the (001) Ti$_{3}$CN$_{2}$ surface (Immm) (d$_{slab}$ = 18.0 Å) was studied in PBE (remark: doubtful: it includes the strain energy of another functional's geometry), where its surface energy per unit area equals 2.61 J m⁻².

the (10$\bar{1}$0) HfSiO$_{4}$ surface (P6$_{3}$mc) (d$_{slab}$ = 5.1 Å) was studied in revTPSS, where its surface energy per unit area equals 0.42 J m⁻².

the (010) W$_{2}$Si$_{3}$Ge surface (Amm2) (d$_{slab}$ = 4.6 Å) was studied in LDA (remark: doubtful: it includes the strain energy of another functional's geometry), where its surface energy per unit area equals 2.40 J m⁻².

the (10$\bar{1}$1) AlB2-type MoB$_{2}$ surface (d$_{slab}$ = 10.2 Å) was studied in LDA (remark: doubtful: it includes the strain energy of another functional's geometry), where its surface energy per unit area equals 1.56 J m⁻².